Formula	Symmetry	Functional	Result	experiment
Bi1 Co1 Zr1	F-43m, cubic	r²SCAN+rVV10	ρ 10.20 g cm⁻³; ΔE vs. competing phases -93 meV atom⁻¹; crystal binding energy relative to isolated atoms 4.94 eV atom⁻¹	-
spinel HgAl2S4	-	r²SCAN+rVV10	ρ 4.67 g cm⁻³; ΔE vs. competing phases -17 meV atom⁻¹; crystal binding energy relative to isolated atoms 3.92 eV atom⁻¹	density 4.68 g/cm³ (spinel, metastable high-pressure phase, X-ray density)
Cr1 Mg1 Sb1	P4/nmm, tetragonal	r²SCAN+rVV10	net magnetic moment μ 0.00 Bohr magnetons per atom	-
As4 K4 Mn2 Sn1	I-42m, tetragonal	r²SCAN+rVV10	ρ 3.70 g cm⁻³; crystal binding energy relative to isolated atoms 2.92 eV atom⁻¹	-
C9 Na1	Cmmm, orthorhombic	r²SCAN+rVV10	atomic volume 11.0 A^3/atom	-
Co2(OH)3Cl	R-3m	r²SCAN	ΔH_f -1.11 eV atom⁻¹	-
F2 H1 N1 O4 S2	P2_1, monoclinic	r²SCAN+D4	ΔH_f -1.18 eV atom⁻¹	-
C3H7O3Br	P1, triclinic	r²SCAN+rVV10	ρ 1.89 g cm⁻³; ΔE vs. competing phases 368 meV atom⁻¹; crystal binding energy relative to isolated atoms 3.94 eV atom⁻¹	-